DFT results

Q: What does r²SCAN give for a Co3Ir5(110) slab (C2/c, monoclinic)?
A: The surface energy is 2.67 J/m2.

Task: estimate the r²SCAN result for a Ba11Sr4ScO16(103) slab (I4/mmm, tetragonal).
Answer: surface energy 0.48 J/m2

Task: estimate the r²SCAN result for the (001) surface of Ag2HgSnTe3S (Cm) (remark: may be polar).
Answer: surface energy 0.53 J/m2

Q: What does r²SCAN give for a Zr2TaC3(110) slab (I4/mmm, tetragonal)?
A: The surface energy is 1.56 J/m2.